Calculated properties

A (10-10) slab of hexagonal Co5Ni (P-62m) (d_slab = 7.4 Å) was studied in HSE06 (remark: doubtful: it includes the strain energy of another functional's geometry), where its surface energy equals 1.2 J/m2.
Within HSE06, the (100) surface of TiIn3 (I4/mmm) (4.2 Å film) (remark: doubtful: it includes the strain energy of another functional's geometry) is found to have a surface energy of 1.1 J/m2.
Within MEAM (force field), a (0001) slab of rhombohedral MnCo3 (R-3m) (d_slab = 15.8 Å) is found to have a surface energy of 1.8 J/m2.
The (010) surface of WAlO4 (P21/c) (9.0 Å film) was studied in HISS (remark: doubtful: it includes the strain energy of another functional's geometry), where its surface energy equals 1.0 J/m2.
Within BEEF-vdW, a (110) slab of monoclinic CaZnP (C2/m) (d_slab = 3.7 Å) (remark: doubtful: it includes the strain energy of another functional's geometry) is found to have a surface energy of 0.8 J/m2.
A (110) slab of chalcopyrite zinc germanium nitride (d_slab = 6.4 Å) was studied in MACE-MPA-0 (machine-learned potential), where its surface energy equals 1.6 J/m2.
A (010) slab of orthorhombic Pb3CdSeTe3 (Amm2) (d_slab = 17.6 Å) was studied in PBEsol, where its surface energy equals 0.4 J/m2.
Within PBEsol, a (11-20) slab of hexagonal NbAuAl (P-6m2) (d_slab = 6.6 Å) is found to have a surface energy of 1.9 J/m2.